{"formula": "ZrSi2", "sg": "Cmcm", "xc": "DFT-r2SCAN", "average DOS within approximately ±0.4 eV of the Fermi level [states/eV per atom]": 0.239}
{"formula": "infinite-layer CaCuO2", "case": "neutral calcium antisite on the copper site (CaCu), supercell size: 32 atoms", "xc": "optB88-vdW", "average DOS within approximately ±0.4 eV of the Fermi level [states/eV per atom]": 0.152}
{"formula": "Pb5Sb", "sg": "R32", "case": "neutral Pb vacancy (next to 10 Pb and 2 Sb), 24-atom cell", "xc": "DFT-PBEsol", "average DOS within approximately ±0.4 eV of the Fermi level [states/eV per atom]": 0.552}
{"formula": "Nb2WMoSe8", "sg": "Pmm2", "case": "Cl substituting for Se (site 2 of 4), 1 in 16", "xc": "r²SCAN+rVV10", "average DOS within approximately ±0.4 eV of the Fermi level [states/eV per atom]": 0.291}
{"formula": "monoclinic cadmium tin oxide (CdSn5O6)", "sg": "No. 6", "xc": "DFT (LDA)", "average DOS within approximately ±0.4 eV of the Fermi level [states/eV per atom]": 0.100}
{"formula": "Sn2S3Te", "sg": "P3m1", "xc": "PBE+D3", "average DOS within approximately ±0.4 eV of the Fermi level [states/eV per atom]": 0.264}
{"formula": "cubic Ir-Al compound IrAl3", "sg": "No. 221", "case": "nickel incorporated on the iridium sublattice (NiIr), 1 in every 8 substituted", "xc": "revTPSS", "average DOS within approximately ±0.4 eV of the Fermi level [states/eV per atom]": 0.294}
{"formula": "MnP-type PdSi", "sg": "Pnma", "case": "neutral Pd interstitial, 32-atom cell", "xc": "LAK", "average DOS within approximately ±0.4 eV of the Fermi level [states/eV per atom]": 0.253}
{"formula": "Fe5B2Si", "sg": "I4/mcm", "xc": "SCAN", "average DOS within approximately ±0.4 eV of the Fermi level [states/eV per atom]": 0.578, "spin polarization around the Fermi energy [%]": -38.83, "highest spin moment of any atom [μB]": 2.370}
{"formula": "cubic Li-Mg-Pb compound Li2MgPb", "sg": "No. 225", "case": "neutral missing magnesium atom (VMg), supercell size: 32 atoms", "xc": "PW91", "remark": "doubtful", "average DOS within approximately ±0.4 eV of the Fermi level [states/eV per atom]": 0.265}
{"formula": "cubic Ba-Sr compound BaSr", "sg": "No. 221", "xc": "DFT-r2SCAN", "average DOS within approximately ±0.4 eV of the Fermi level [states/eV per atom]": 1.498, "modulus of rigidity (Hill average) [GPa]": 5.16, "Young's modulus E in the Hill approximation [GPa]": 13.14, "mixing energy relative to Sr and Ba in the Im-3m structure [meV atom⁻¹]": 5.854, "Voigt-Reuss-Hill Poisson ratio ν_VRH": 0.273}
{"formula": "tetragonal Co2NiRhAg4Cu8", "sg": "No. 99", "xc": "DFT-r2SCAN", "average DOS within approximately ±0.4 eV of the Fermi level [states/eV per atom]": 0.445, "spin polarization around the Fermi energy [%]": -12.25, "highest spin moment of any atom [μB]": 1.876}